Fe₃Co₃PdNi₉ in Pm was studied in r2SCAN, where its lattice parameter a equals 7.026 angstrom, its cell parameter along the b axis equals 3.547 angstrom and its c lattice constant equals 7.141 angstrom.

Within r2SCAN+D3(BJ), a GaS(100) slab in Pnnm (t_film = 10.4 Å) (remark: doubtful: it includes the strain energy of another functional's geometry) is found to have a surface energy γ of 0.2 J/m^2.

A (100) slab of NbNi₈ (approximately 11 Å thick, {110} in cubic notation, with palladium replacing the outermost nickel) was studied in HSE06, where its net magnetization equals 0.4 μ_B/atom.

A copper-on-zinc substitution in ordered Mg₀.₂₅Cd₀.₂₅Zn₀.₅Te in Amm2 (1 in every 8 substituted) was studied in PET-OMat-S (machine-learned potential), where its energy of substitution equals 0.9 eV.